Formula	Case	Method	Remark	BE(Ru 3d5/2) relative to the Fermi edge with single-line experimental calibration [eV]	Ru 3d5/2 relative binding energy (substrate line set to zero) [eV]
Ru(0001) surface with a 1/4 ML p(2×2) oxygen adlayer in hcp hollow sites	surface Ru atom (bonded to H, O and 9 Ru; 1.1 Å below the adsorbate-free surface's top heavy atom) beside the adsorbed product of the step MeOH → OMe* + H* (MeOH dissociates at a bond to H), adsorbate coverage of 0.99 per nm²	RPBE ΔSCF on r2SCAN+rVV10 geometries	the product may have lower forms	279.99	0.00